crystal, case, functional, remark, result
an As vacancy near the interface of Al2O3 on In0.5Ga0.5As(110), "5.0 Å into the In0.5Ga0.5As from interface 1, the upper (110) face of In0.5Ga0.5As against Al2O3, at a site bonded to 2 Ga + 2 In", HSE, one site in one model; includes a wider rearrangement of the stack; this method missed its lab check, energy of the +1/-1 transition level relative to the valence-band edge of In0.5Ga0.5As 0.50 eV; trap level (+1/-1) below EC of In0.5Ga0.5As 0.02 eV; thermodynamic transition level ε(+1/-1) relative to the valence band maximum of amorphous Al2O3 4.56 eV; conduction band minimum of amorphous Al2O3 minus the (+1/-1) charge transition level 0.88 eV
Fe-for-B substitution in a suspended h-BN monolayer, -, r2SCAN+rVV10+SOC, the conduction band edge is a weakly bound state; such values missed their lab check, donor ionization energy (1+/0) 5.43 eV; (0/1-) level's depth below the conduction band minimum 1.87 eV
bare (0001) surface of β-Si3N4, "etch step PF3(g) → F (on 1 Si) + PF2 (on 1 N and 1 Si) (PF3 breaking its P-F bond), 1.50 nm² cell", RPBE//r2SCAN+rVV10, "not checked against measurements; the adsorbed state is a chemically bound adduct; the path starts from an adduct; the surface is metastable, as it has a lower form", adsorption energy of the pre-reaction complex (negative if exothermic) -0.74 eV
an extra Ag atom in amorphous La2Si2O7, mean over cells' lowest sites, r2SCAN+rVV10 on r2SCAN geometries, not checked against measurements; a learned potential made the glass, (2+/1+) level relative to the valence band maximum 0.48 eV; (1+/1-) level relative to the valence band maximum 3.38 eV
amorphous SiO2 with a surface OH density of 4.1 nm⁻², "band of the bend of OH bonded to Si (mixed with the Si-O stretch of OH bonded to Si; motion of the slab's own bonds; the lower in wavenumber of 2 such; 2 modes per cell) at the reacting site after the step O-H* + O-Ru(C5H5)* → (O)2Ru* + CpH (earlier: RuCp2 binds at O-H and loses Cp as CpH), 1.5 nm² cell", r2SCAN+rVV10, "such values missed their lab check in r2SCAN+rVV10; one small patch, and a learned potential made the glass; the product may have lower forms", harmonic frequency ω of the band's lowest-frequency mode 860 cm-1; harmonic wave number of the uppermost mode in the band 870 cm-1
amorphous In-Ga-Zn oxide (In:Ga:Zn = 10:1:1), "In atom (bonded to 5 O; 3.00 Å from the defect) at an O vacancy holding one H (charge -1; as H on metal; the missing O was bonded to 3 In; nearest metals In at 1.8 Å, In at 2.2 Å, In at 2.2 Å, In at 2.9 Å and In at 3.6 Å)", r²SCAN, "not checked against measurements; a learned potential made the glass; it may ionize in a larger cell; metals trap two of the electrons, and in HSE06 such forms are almost never as stable as charge +1; without the cell's charged background, about 0.2 eV higher per unit of positive charge; with the core hole its sign may differ", initial-state In 1s binding energy relative to the average for indium in the defect-free film -0.13 eV; initial-state ΔBE(In 1s) vs. the same atom without the defect -0.16 eV
fcc Cu Σ5(310)[001] symmetric tilt grain boundary with substitutional Si, "one Si atom per 0.20 nm² of boundary, pulled along its normal at 0 K with the lateral lattice held, 40-site bicrystal 3.6 Å across at its narrowest with boundaries 12 Å apart, strain counted from the clean bicrystal's length, tension positive", GGA-PBEsol, -, normal stress σ at a strain of 0% 0.0 GPa; normal stress σ at a strain of 3% 5.7 GPa; normal stress σ at a strain of 6% 10.5 GPa; normal stress σ at a strain of 9% 14.2 GPa; normal stress σ at a strain of 12% 16.9 GPa; normal stress σ at a strain of 13.5% 17.9 GPa
amorphous Ga2O3, "Ga atom (with a share of the trapped electrons; neighbours O at 1.84, 1.88 and 1.95 Å; nearest metal Ga at 2.42 Å; 2.97 Å from the defect) at interstitial H (charge -1; as a hydroxyl; nearest metals Ga at 2.4 Å, Ga at 2.5 Å, Ga at 2.8 Å, Ga at 3.0 Å and Ga at 3.0 Å)", r²SCAN, a learned potential made the glass; metals trap two of the electrons; includes a lasting rearrangement of the glass, increase in s-electron count within the atomic sphere relative to the same atom without the defect 0.09
"polar orthorhombic (Pca21) HfO2 with Y on 6.25% of the cation sites and compensating vacancies on 1.56% of the O sites, with the dopants filling adjacent cation planes in turn, normal to the polar phase's c axis", "stress-free, Hf30Y2O63 cell, uniform polarization reversal through the tetragonal structure", r²SCAN, the same calculation in r2SCAN+rVV10 missed its lab check; real films switch at far lower fields, "Ec (intrinsic, max. path slope, forward) 15.0 MV/cm; Ec (intrinsic, max. path slope, backward) 13.5 MV/cm"
Nb-for-Ta substitution in amorphous Ta4N, mean over sites, r²SCAN, not checked against measurements; a learned potential made the glass, "formation energy of the substitutional atom, bulk Nb and Ta references -0.01 eV"
reaction AlH2(Cp)* → AlH2* + (Cp)* on Al/Cu-terminated θ-CuAl2(101), -, r2SCAN+rVV10//rev-vdW-DF2, this method puts whole depositions too far uphill, "energy change of the surface reaction, each species adsorbed on its own 0.07 eV"
aminated m-HfO2(001) carrying 3.8 μ2-NH2 and 3.8 μ2-OH per nm², "band of the Hf-N stretch of NH2 bonded to two Hf (one mode per cell) at the reacting site after the step N-H* + MoO2Cl2 → N-MoO2Cl* + HCl, 1.1 nm² cell", rev-vdW-DF2, the product may have lower forms, mean length of the bonds involved in the stretch 2.192 angstrom